Simulation summary

Task: estimate the r²SCAN result for Li₂MnFe₂O₅ (space group C2).
Answer: volume 11.2 Å^3/atom

Q: What does r²SCAN give for YPt₂In (space group P6₃/mmc)?
A: The volume is 20.2 Å^3/atom.

Task: estimate the r2SCAN+U+rVV10 result for NaCrCl₃ (space group C222₁).
Answer: volume 23.4 Å^3/atom

Task: estimate the r2SCAN+rVV10 result for SrZnCl4 (space group I41/a).
Answer: volume 24.9 Å^3/atom

Q: What does r2SCAN+rVV10 give for CaRu2SiAs (space group I4mm)?
A: The volume is 17.1 Å^3/atom.

Q: What does GGA-PBE give for Pt₅P₂ (space group C2/c)?
A: The volume is 17.3 Å^3/atom.

Task: estimate the r²SCAN result for Pt₄Sn₆Sb₃Te₃ (space group R3).
Answer: volume 26.7 Å^3/atom

Q: What does r²SCAN give for SrSnP (space group P4/nmm)?
A: The volume is 28.7 Å^3/atom.

Task: estimate the r2SCANh result for LiCuMgS2 (space group P2/m).
Answer: volume 15.6 Å^3/atom

Task: estimate the GGA-PBE result for Y₂Hf₂Zr₃O₁₃ (space group P1).
Answer: volume 12.2 Å^3/atom

Task: estimate the r²SCAN result for U₄MoSi₃ (space group I4/mcm).
Answer: volume 19.6 Å^3/atom

Task: estimate the HSE result for LiGaBO₃ (space group P-1).
Answer: volume 11.7 Å^3/atom